- Sb2Te3, 2D sheet, isotropic in-plane strain of -3%: GGA-PBE conduction band minimum below the vacuum level 3.8 eV
- GeSc2Te4, 2D sheet: LDA conduction band minimum below the vacuum level 4.8 eV